Formula & System & Theory & Remark & Result \\
\hline
bare β-Si$_{3}$N$_{4}$ (10$\bar{1}$0) surface & surface Si atom (bonded to 3 N, and to Cl of the adsorbate; 0.1 Å above the adsorbate-free surface's top heavy atom) beside intact adsorbed HCl, adsorption density 0.76 nm⁻² & HSE06 ΔSCF on r2SCAN+rVV10 geometries & its lab check passed, but had no case like this; at best metastable, as a reacted form is lower & Si 2p3/2 BE (vs. E$_{vac}$ of the adsorbate-free surface, one-point calibration to experiment) 108.50 eV; Si 2p3/2 binding energy shift relative to the substrate peak 1.07 eV \\
F–Si(111) (one Si–F bond per top-layer atom) & surface Si atom (bonded to 3 Si, and to Cl of the adsorbate; 1.6 Å below the adsorbate-free surface's top heavy atom) beside reacted AlMe2Cl (turned into C2H6AlClF (with F from the slab, on Si)), adsorption density 0.87 nm⁻² & r2SCAN ΔSCF on r2SCAN+rVV10 geometries & its lab check passed, but had no case like this; an idealized termination; other products may be lower & Si 2p3/2 BE (vs. E$_{vac}$ of the adsorbate-free surface, one-point calibration to experiment) 106.91 eV; Si 2p3/2 binding energy shift relative to the substrate peak 0.92 eV; ΔBE_initial(Si 2p3/2) vs. substrate peak 0.70 eV; final-state contribution to the Si 2p3/2 core-level shift relative to the substrate peak 0.22 eV \\